DFT results

crystal; space group; case; functional; remark; ⁹¹Zr anisotropic hyperfine coupling constant b (A∥ = a + 2b) [MHz]
HfZrO4; Pc; F on O's site next to Y on Zr's site, polar orthorhombic phase, Hf and Zr in alternate (001) planes, charge +1, spin 1/2, on the O site with 1 Hf and 2 Zr at a mean 2.11 Å, about C1 symmetry, nucleus: Zr with 7 O at 1.99 to 2.27 Å, 3.11 Å from the atom with the most spin; r²SCAN on HSE06 geometries; "a lower, rearranged state exists; the isotropic part lacks core polarization; in a test radical the isotropic part was over 25% off the all-electron value"; -0.41
monoclinic ZrO2; P21/c; Si on Zr's site next to a vacancy of O, charge -1, spin 1/2, on the O site with 3 Zr at a mean 2.09 Å, about C1 symmetry, nucleus: Zr with 6 O at 2.03 to 2.20 Å, 3.45 Å from the atom with the most spin; PBEsol on HSE06 geometries; the isotropic part lacks core polarization; -2.32
wurtzite AlN; P63mc; Ti on Al's site next to Zr on Al's site, charge +1, spin 1/2, about Cs symmetry, nucleus: Zr with 5 N at 2.03 to 2.87 Å, part of the defect, 3.12 Å from the atom with the most spin; HSE06; "hardly checked against measurements for such a metal; the isotropic part lacks core polarization"; -1.87
ZrSiO4; I41/amd; vacancy of O next to interstitial H, charge -2, spin 1/2, about C1 symmetry, nucleus: Zr with 1 H at 1.87 Å and 6 O at 2.23 to 2.66 Å, with the most spin; HSE06; "hardly checked against measurements for such a metal; the orbital term is left out, and may be large; the isotropic part lacks core polarization"; 12.7